Calculated properties

Formula	Symmetry	System	Theory	Remark	Result	experiment
triclinic AgZn$_{3}$InSe$_{5}$	P1, No. 1	at the lattice parameters of AgZn$_{3}$InS$_{5}$	DFT (PBEsol)	doubtful	orientationally averaged refractive index in the long-wavelength limit 2.870	-
triclinic Cs$_{2}$Bi$_{2}$O$_{5}$	P1, No. 1	uniaxial strain ε = -2.25% along [100]	r2SCAN meta-GGA	-	orientationally averaged refractive index in the long-wavelength limit 1.901	-
orthorhombic SiO$_{2}$	C222$_{1}$, No. 20	+4.5% [001] uniaxial strain, lateral dimensions fixed	r2SCAN meta-GGA	-	orientationally averaged refractive index in the long-wavelength limit 1.450	unstrained SiO2 (amorphous, fused silica): refractive index = 1.459 (fiber)
orthorhombic ordered In$_{0.5}$Ga$_{0.5}$S	Pmn2$_{1}$, No. 31	-	DFT (PBEsol)	-	orientationally averaged refractive index in the long-wavelength limit 3.178	-
orthorhombic Ba$_{4}$SbCl$_{5}$	Immm, No. 71	-	r2SCAN meta-GGA	-	orientationally averaged refractive index in the long-wavelength limit 1.921	-
AuAsO2	P21/m	-0.8% biaxial strain in the (001) plane	r2SCAN meta-GGA	-	orientationally averaged refractive index in the long-wavelength limit 2.506	-
rhombohedral Cs$_{2}$RbRhF$_{6}$	R-3, No. 148	under +1.5% shear between [11-20] and [0001]	r2SCAN meta-GGA	-	orientationally averaged refractive index in the long-wavelength limit 1.552	-
Mg4ZnO5	R-3m	-	DFT (PBEsol)	-	orientationally averaged refractive index in the long-wavelength limit 1.868; extraordinary minus ordinary refractive index -0.017	-
InAsO4	I41/a	-	DFT (PBEsol)	-	orientationally averaged refractive index in the long-wavelength limit 2.198	-
ScGaO3	R32	-	DFT (PBEsol)	-	orientationally averaged refractive index in the long-wavelength limit 2.160; extraordinary minus ordinary refractive index -0.074	-
tetragonal CaMgSe$_{2}$	P4/mmm, No. 123	-	DFT (PBEsol)	-	orientationally averaged refractive index in the long-wavelength limit 2.573	-
BeCdSSe	Pmm2	-	DFT (PBEsol)	-	orientationally averaged refractive index in the long-wavelength limit 2.553	-
tetragonal Li$_{2}$AgPO$_{4}$	I-42m, No. 121	-	DFT (PBEsol)	-	orientationally averaged refractive index in the long-wavelength limit 1.815; extraordinary minus ordinary refractive index -0.067	-
triclinic AlPS$_{2}$Se$_{2}$	P1, No. 1	-	DFT (PBEsol)	-	orientationally averaged refractive index in the long-wavelength limit 2.517	-
monoclinic Cd$_{2}$GeO$_{4}$	C2/m, No. 12	-	r2SCAN meta-GGA	doubtful: two programs disagree under PBEsol	orientationally averaged refractive index in the long-wavelength limit 2.238	-
rhombohedral GeHfO$_{3}$	R3m, No. 160	-	DFT (PBEsol)	-	orientationally averaged refractive index in the long-wavelength limit 2.220; extraordinary minus ordinary refractive index -0.093	-
rhombohedral Cs$_{4}$BeSb$_{2}$	R-3m, No. 166	-	DFT (PBEsol)	-	orientationally averaged refractive index in the long-wavelength limit 2.283	-
wurtzite GaN	P6$_{3}$mc, No. 186	(11-20) in-plane biaxial strain of +2%	r2SCAN meta-GGA	-	orientationally averaged refractive index in the long-wavelength limit 2.363	unstrained GaN (wurtzite, P63mc): refractive index = 2.35 (at 1000 nm)
trigonal ordered Sc$_{0.25}$Ga$_{0.25}$Al$_{0.5}$N	P3m1, No. 156	-	DFT (PBEsol)	-	orientationally averaged refractive index in the long-wavelength limit 2.364; extraordinary minus ordinary refractive index -0.016	-
tetragonal ordered ZnSn$_{0.5}$Si$_{0.5}$P$_{2}$	I-4, No. 82	-	DFT (PBEsol)	-	orientationally averaged refractive index in the long-wavelength limit 3.401	-
rhombohedral ordered Mg$_{0.5}$Zn$_{0.5}$Se	R3m, No. 160	-	DFT (PBEsol)	-	orientationally averaged refractive index in the long-wavelength limit 2.452	-
trigonal SrCa$_{2}$Sb$_{2}$	P-3m1, No. 164	-	DFT (PBEsol)	-	orientationally averaged refractive index in the long-wavelength limit 2.880	-
rhombohedral Cu$_{3}$TaSe$_{3}$Te	R3m, No. 160	-	DFT (PBEsol)	-	orientationally averaged refractive index in the long-wavelength limit 2.855	-
rhombohedral BaCaPBr	R3m, No. 160	-	DFT (PBEsol)	-	orientationally averaged refractive index in the long-wavelength limit 2.459	-
tetragonal ordered Ga$_{0.5}$Al$_{0.5}$N	P4/mmm, No. 123	uniaxial strain ε = -3% along [100]	DFT (PBEsol)	-	orientationally averaged refractive index in the long-wavelength limit 2.525	-
tetragonal BeZnS$_{2}$	I-42d, No. 122	-	DFT (PBEsol)	-	orientationally averaged refractive index in the long-wavelength limit 2.405; extraordinary minus ordinary refractive index -0.034	-
tetragonal LiZn$_{2}$GaO$_{4}$	I-42m, No. 121	-	DFT (PBEsol)	-	orientationally averaged refractive index in the long-wavelength limit 2.000	-
cubic NbRuAs	F-43m, No. 216	-	DFT (PBEsol)	-	orientationally averaged refractive index in the long-wavelength limit 4.720; extraordinary minus ordinary refractive index 0.000	-
rhombohedral SrPbF$_{4}$	R-3m, No. 166	-	DFT (PBEsol)	-	orientationally averaged refractive index in the long-wavelength limit 1.684; extraordinary minus ordinary refractive index -0.016	-
rhombohedral Ga$_{2}$Al$_{5}$N$_{7}$	R3m, No. 160	-	DFT (PBEsol)	-	orientationally averaged refractive index in the long-wavelength limit 2.229; extraordinary minus ordinary refractive index -0.006	-
tetragonal Ag$_{2}$CuNbTe$_{4}$	P-42m, No. 111	-	DFT (PBEsol)	-	orientationally averaged refractive index in the long-wavelength limit 2.982	-
Sr3S2Se	P-3m1	-	DFT (PBEsol)	-	orientationally averaged refractive index in the long-wavelength limit 2.245; extraordinary minus ordinary refractive index -0.004	-